Calculated properties

We ran DFT (r2SCAN) on Pt substituting for Pd in La2Pd2In (space group P4/mbm) (1 in 12) and found that its density of states within about 0.4 eV of the Fermi level is 0.621 states/eV per atom. We ran hybrid DFT (HSE06) on Mo_Nb× in ordered Ta₀.₅Nb₀.₅Mo₂P₃ (space group P6̄m2, no. 187) (48-atom cell) and found that its density of states within about 0.4 eV of the Fermi level is 0.356 states/eV per atom. We ran hybrid DFT (HSE06) on Sc_S× in scandium zirconium sulfide (ScZrS) (space group P4/nmm, no. 129) (24-atom cell) and found that its density of states within about 0.4 eV of the Fermi level is 0.553 states/eV per atom. When Zr_Nb in intermetallic NbVMo₆ (space group P4/mmm, no. 123) (1 in 4) is calculated with DFT (LDA), the density of states within about 0.4 eV of the Fermi level is 0.588 states/eV per atom. When intermetallic Mg₅GaSn (space group P4/mmm, no. 123) is calculated with optB88-vdW, the density of states within about 0.4 eV of the Fermi level is 0.301 states/eV per atom. When indium silver telluride (InAg₁₇Te₁₂) (space group C2, no. 5) is calculated with DFT (LDA), the density of states within about 0.4 eV of the Fermi level is 0.390 states/eV per atom. When intermetallic NbWRh₂Ni₄ (space group Cmmm, no. 65) is calculated with DFT (LDA), the density of states within about 0.4 eV of the Fermi level is 0.929 states/eV per atom. When Nb8As3P5 (space group Cmm2) is calculated with r2SCAN+SOC, the density of states within about 0.4 eV of the Fermi level is 0.244 states/eV per atom. When Mg_Ni× in magnesium nickel arsenide (MgNi₄As₂) (space group P4₂/mnm, no. 136) (28-atom cell) is calculated with DFT-PBEsol, the density of states within about 0.4 eV of the Fermi level is 0.593 states/eV per atom. We ran hybrid DFT (HSE06) on intermetallic V₄W₅ (space group I4/mmm, no. 139) and found that its density of states within about 0.4 eV of the Fermi level is 0.689 states/eV per atom. When Mgᵢ× in magnesium copper aluminum germanide (Mg₃CuAl₃Ge₂) (space group P31m, no. 157) (27-atom cell) is calculated with SG4, the density of states within about 0.4 eV of the Fermi level is 0.276 states/eV per atom. When a neutral Zr vacancy (next to 2 Ge and 2 Si) in Zr3GeSi (space group C2/m) (30-atom cell) is calculated with r2SCAN+SOC, the density of states within about 0.4 eV of the Fermi level is 0.649 states/eV per atom.